Computed values

formula & symmetry & case & theory & work function [eV] \\
\hline
MgPd₃Sc₂ (101̄0) & P3̄m1 & film thickness 11.9 Å & WC & 3.17 \\
BaPtGa2 & R-3m & (11-20) surface, 4.3 Å film & DFT-PBEsol & 2.77 \\
WSi & P4/nmm & (001) surface, 11.2 Å film & DFT-r2SCAN & 4.22 \\
AgW₆ (101̄1) & R3̄ & film thickness 7.8 Å & vdW-DF-cx & 4.01 \\
Ir₄Ni (101̄1) & R3̄m & film thickness 4.6 Å & DFT-PBEsol & 5.44 \\
MoO₂ & - & (110) thin film, about 10 Å thick, with sulfur in place of the outermost oxygen & DFT-HSE06 & 5.21 \\
SnZr₂ (110) & I4/mmm & film thickness 13.1 Å & WC & 3.90 \\
CoIr (112̄0) & P6̄m2 & film thickness 4.0 Å & DFT (LDA) & 5.00 \\